Ti3AuH3 (space group Pm-3n), r2SCAN structure; LAK + Boltzmann transport with a constant mean free path (remark: the same calculation in r2SCAN missed its lab check); apparent carrier density from the size of the mean Hall coefficient at 295 K: 1.70 ×10²² cm⁻³; Hall mobility at 295 K per nm of mean free path: 2.08 cm²/(V s)
HfO2(001) (monoclinic, hydroxylated, 7.6 bridging OH/nm²), band of the bend of OH bonded to two Hf (the 2nd highest in wavenumber of 3 such; 4 modes per cell) at the reacting site before the step O-H* + HfCl4 → O-HfCl3* + HCl, in-plane cell area of 1.1 nm²; DFT (PBEsol) (remark: such values missed their lab check in r2SCAN+rVV10); harmonic wavenumber (intensity-weighted mean): 661 cm-1
Cl substituting for Si at the (011) twin boundary in MnP-type NiSi, one solute atom per 0.66 nm²; DFT (PBEsol) (remark: not checked against measurements); Rice-Wang change in the work of separation per solute atom (negative if embrittling) (solute at its most stable site on either fracture surface): -3.49 eV
a-SiO2 (4.1 OH/nm²), reaction O-[C8H11O2Si]* + HfCp(NMe2)3 → O-Hf(C5H5)(NMe2)2* + [C8H11O2Si]NMe2 (HfCp(NMe2)3 = (cyclopentadienyl)tris(dimethylamido)hafnium) at a full inhibitor layer of trimethoxy(phenyl)silane (bound by SiPh(OMe)3 + H* → SiC8H11O2* + CH4O; 2.1 per nm²), A = 1.45 nm² per cell; HSE06-D3(BJ)//r²SCAN+rVV10 (remark: not checked against measurements; one patch of a glass that a learned potential made; the slab has a lower form); transition-state energy (relative to the separated reactants): 1.84 eV; activation barrier (from the adsorbed state): 2.64 eV; reaction energy (from the separated reactants to the adsorbed products): 0.98 eV; reaction energy (from the separated reactants to the separated products): -0.21 eV
bare W(110) surface, tetrakis(ethylmethylamido)hafnium adsorbed on a full inhibitor layer of trimethoxy(propyl)silane (bound by Si(nPr)(OMe)3 → SiC5H13O2* + CH2O* + ½ H2; 2.0 per nm²), 10 Pa gas pressure, 1.48 nm² cell; transition-state theory on r²SCAN+rVV10 (remark: not checked against measurements; with estimated vibrations); log10 of the equilibrium fractional coverage by the intact molecule, ignoring reactions (250 °C): -7.9
B in-diffusion at Al/Ni-terminated NiAl(110), 1.4 B atoms/nm², from the lowest-energy site within 2.15 Å below the surface to the lowest-energy site at a depth of 2.15–4.3 Å; RPBE + harmonic transition-state theory on rescaled rev-vdW-DF2 geometries and vibrations (remark: not checked against measurements); log10 of the rate constant in s⁻¹ (200 °C): 3.1; log10 of the rate constant in s⁻¹ (300 °C): 4.9; log10 of the rate constant in s⁻¹ (400 °C): 6.1
bare Ru(0001) surface, (1-ethyl-1,4-cyclohexadiene)(ethylbenzene)ruthenium adsorbed on a full inhibitor layer of pyridine (bound by pyridine → pyridine*; 2.5 per nm²), A = 1.57 nm² per cell; optB88-vdW//r²SCAN+rVV10 (remark: not checked against measurements); molecular adsorption energy (negative if bound): -1.21 eV
bare Si(100) slab with p(2×2) dimer buckling, Ga atom (bonded to Si of the surface) of reacted GaCl3 (split into Ga (on Si) and 3 × Cl (on Si)), at a coverage of 0.85/nm²; r²SCAN on r²SCAN+rVV10 geometries (remark: other products may be lower); Bader charge of Ga (ground state): 0.51 e; Bader charge of Ga (with the core hole, counting its charge): 0.77 e; adsorbate's gain of Bader electrons with the core hole (which overstates the charge transfer): 0.62
amorphous 4:2:3 indium-gallium-zinc oxide, O atom (bonded to 3 In; to 3 In and 1 Zn without the defect; 2.70 Å from the defect) at an O vacancy (charge +2; the missing O was bonded to 2 In and 1 Zn; nearest metals Zn at 2.0 Å, In at 2.4 Å, In at 2.6 Å, In at 3.1 Å and Zn at 3.1 Å); r2SCAN meta-GGA (remark: not checked against measurements; a learned potential made the glass; without the cell's charged background, about 0.2 eV higher per unit of positive charge; with the core hole its sign may differ); initial-state O 1s binding-energy shift (relative to its element's mean in the defect-free film): 0.23 eV; initial-state O 1s binding-energy shift (relative to the same atom without the defect): 0.40 eV
F_O defect in a-Ga-Zn-O (Ga/Zn = 1/5), in place of an O atom that was bonded to four Zn atoms at 1.93, 1.95, 1.95 and 2.02 Å; r2SCAN meta-GGA (remark: a learned potential made the glass; not checked against measurements; one site in one model); reaction energy of filling the O vacancy (negative if favourable) (from ½F2, charge 0 when empty and +1 when filled, Fermi level at the conduction band minimum): -4.13 eV; reaction energy of filling the O vacancy (negative if favourable) (from ½F2, charge +2 when empty and +1 when filled, Fermi level at the conduction band minimum): -5.63 eV
Pd5CdSe (space group P4/mmm, tetragonal), r2SCAN-optimized geometry; HSE06 + Boltzmann transport with a constant mean free path (remark: the same calculation in r2SCAN missed its lab check); apparent carrier density from the size of the mean Hall coefficient at 295 K: 2.38 ×10²² cm⁻³; Hall mobility at 295 K per nm of mean free path: 0.990 cm²/(V s)
IGZO (space group P2/m, monoclinic), Zn(In) defect, cation-ordered structure, lowest-energy configuration for each charge state; DD-r²SCAN (remark: not checked against measurements); transition level above valence band (+1/0): 0.70 eV; pressure coefficient of the transition level's height above the valence band (+1/0): -25 meV/GPa; pressure coefficient of the transition level's depth below the conduction band (+1/0): 48 meV/GPa